Compound & Space group & Functional & Result \\
\hline
Pb3ZrTi2O9 & Cm & r²SCAN & ω_max 823 1/cm; highest Γ-point LO phonon wavenumber 821 1/cm; ⟨ωph⟩ 297 1/cm; Debye characteristic temperature from the first moment of the phonon spectrum 569 K; largest phonon DOS gap 22 1/cm; phonon zero-point energy EZP 55.2 meV atom⁻¹ \\
CaMgIn4S8 & R3m & r²SCAN & electron polaron coupling constant α 0.668; electron polaron binding energy 25 meV; polaronic electron mass 0.17 m0; Fröhlich coupling constant α for holes 1.85; stabilisation energy of the hole polaron 69 meV; polaron mass for holes 1.6 m0 \\